reaction Al(CH3)2Cl* → Al(CH3)Cl* + CH3* on Al-terminated θ-CuAl2(001) precovered with 2.2 Me-amd per nm², 1.83 nm² cell, Me-amd: N,N'-dimethylacetamidinate by harmonic transition-state theory on RPBE//rev-vdW-DF2 (remark: the layer rearranges into a lower form than its reference; the layer has a lower arrangement that the search missed; the barrier may be too high, as the path starts above the reactants' lowest state; counts from the reactant's rearranged layer; the top may be too high, as its layer is in a higher form than the reactant's; may be too fast, as any rise to the separated fragments isn't counted) → log10 of the forward rate constant in s⁻¹ at 200 °C -1.0, log10 of the forward rate constant in s⁻¹ at 300 °C 1.4, log10 of the forward rate constant in s⁻¹ at 400 °C 3.1
surface reaction SiF₃_ads → SiF₂_ads + F_ads on single-crystal Pt(111) by harmonic transition-state theory on rev-vdW-DF2 (remark: this method missed its lab check on barriers) → log10 of the forward rate constant in s⁻¹ at 200 °C -5.5, log10 of the forward rate constant in s⁻¹ at 300 °C -2.3, log10 of the forward rate constant in s⁻¹ at 400 °C -0.1, log10 kb (s⁻¹ per site, unit coverages) at 300 °C 10.6
surface reaction CH₃C(O)CHC(CH₂)O(ads) + O(ads) → CH₂C(O)CHC(CH₂)O(ads) + OH(ads) on Ir(100) by harmonic transition-state theory on r2SCAN+rVV10//rev-vdW-DF2 (remark: the same calculation in rev-vdW-DF2 missed its lab check on barriers) → 200 °C forward rate constant per site at unit coverages, log10(k/s⁻¹) 4.0, 300 °C forward rate constant per site at unit coverages, log10(k/s⁻¹) 5.6, 400 °C forward rate constant per site at unit coverages, log10(k/s⁻¹) 6.8, log10 kb (s⁻¹ per site, unit coverages) at 300 °C 0.2
the reaction SiBrI2* → SiBrI* + I* on Mo/Si-terminated tetragonal MoSi2(110) by harmonic transition-state theory on r2SCAN+rVV10//rev-vdW-DF2 (remark: the same calculation in rev-vdW-DF2 missed its lab check on barriers; further bonds break past the saddle) → log10 of the forward rate constant in s⁻¹ at 200 °C 10.8, log10 of the forward rate constant in s⁻¹ at 300 °C 11.1, log10 of the forward rate constant in s⁻¹ at 400 °C 11.3, log10 kb (s⁻¹ per site, unit coverages) at 300 °C 9.6
reaction Ta(NH2)Cp(CO)3* → TaCp(CO)3* + NH2* on N-terminated ε-TaN(10-11) by harmonic transition-state theory on optB88-vdW//rev-vdW-DF2 (remark: the same calculation in rev-vdW-DF2 missed its lab check on barriers) → log10 of the forward rate constant in s⁻¹ at 200 °C 12.7, log10 of the forward rate constant in s⁻¹ at 300 °C 12.7, log10 of the forward rate constant in s⁻¹ at 400 °C 12.7, log10 kb (s⁻¹ per site, unit coverages) at 300 °C -4.2
the reaction CHCCC* → CCCC* + H* on Al/Ru-terminated RuAl(110) by harmonic transition-state theory on RPBE//rev-vdW-DF2 → log10 of the forward rate constant in s⁻¹ at 200 °C 7.0, log10 of the forward rate constant in s⁻¹ at 300 °C 8.2, log10 of the forward rate constant in s⁻¹ at 400 °C 8.9, log10 kb (s⁻¹ per site, unit coverages) at 300 °C 7.3
the reaction MoBr4* + SiCl3* → MoBr3* + SiBrCl3* on Si-terminated Mo5Si3(110) by harmonic transition-state theory on RPBE//rev-vdW-DF2 (remark: the path's real top is probably higher; only an estimate, as no saddle converged) → 200 °C forward rate constant per site at unit coverages, log10(k/s⁻¹) 7.0, 300 °C forward rate constant per site at unit coverages, log10(k/s⁻¹) 8.0, 400 °C forward rate constant per site at unit coverages, log10(k/s⁻¹) 8.7, log10 kb (s⁻¹ per site, unit coverages) at 300 °C 0.5
reaction Co(CH3C(O)CHC(CH2)O)(acac)* → Co(acac)* + CH3C(O)CHC(CH2)O* on Si-terminated CoSi2(111), acac: acetylacetonate by harmonic transition-state theory on r2SCAN+rVV10//rev-vdW-DF2 (remark: the same calculation in rev-vdW-DF2 missed its lab check on barriers; the saddle has no imaginary mode on a rigid slab; the barrier may be too low, as DFT didn't follow the whole path) → log10 of the forward rate constant in s⁻¹ at 200 °C 10.5, log10 of the forward rate constant in s⁻¹ at 300 °C 10.8, log10 of the forward rate constant in s⁻¹ at 400 °C 11.0, log10 kb (s⁻¹ per site, unit coverages) at 300 °C 4.9
the reaction CH3CH(CH3)OH* → CH3CH(CH3)O* + H* on Mo(110) precovered with 10.7 F per nm², 1.12 nm² cell by harmonic transition-state theory on optB88-vdW//rev-vdW-DF2 (remark: the same calculation in rev-vdW-DF2 missed its lab check on clean surfaces' barriers; the layer has a lower arrangement that the search missed; the barrier may be too high, as the path starts above the reactants' lowest state; may be too fast, as any rise to the separated fragments isn't counted) → log10 of the forward rate constant in s⁻¹ at 200 °C 5.3, log10 of the forward rate constant in s⁻¹ at 300 °C 6.6, log10 of the forward rate constant in s⁻¹ at 400 °C 7.6
SiClN(CH₃)₂* → N(CH₃)₂* + SiCl* on HfSi(210) (Si-term., b < c < a) by harmonic transition-state theory on r2SCAN+rVV10//rev-vdW-DF2 (remark: the same calculation in rev-vdW-DF2 missed its lab check on barriers) → log10 of the forward rate constant in s⁻¹ at 200 °C 2.0, log10 of the forward rate constant in s⁻¹ at 300 °C 4.1, log10 of the forward rate constant in s⁻¹ at 400 °C 5.5, log10 kb (s⁻¹ per site, unit coverages) at 300 °C 8.1
SiCl₂SiCl₃* → SiCl₃* + SiCl₂* on Si/Ti-terminated Ti₅Si₃(0001) by harmonic transition-state theory on rev-vdW-DF2 (remark: this method missed its lab check on barriers; the program warned about an electronic state) → log10 of the forward rate constant in s⁻¹ at 200 °C 8.8, log10 of the forward rate constant in s⁻¹ at 300 °C 9.5, log10 of the forward rate constant in s⁻¹ at 400 °C 9.9, log10 kb (s⁻¹ per site, unit coverages) at 300 °C -8.8
loss of one H atom from adsorbed NiHCl to the surface, forming NiCl* and H*, on Al-terminated NiAl(100) by harmonic transition-state theory on rev-vdW-DF2 (remark: this method missed its lab check on barriers) → log10 of the forward rate constant in s⁻¹ at 200 °C 7.1, log10 of the forward rate constant in s⁻¹ at 300 °C 8.2, log10 of the forward rate constant in s⁻¹ at 400 °C 9.0, log10 kb (s⁻¹ per site, unit coverages) at 300 °C 9.3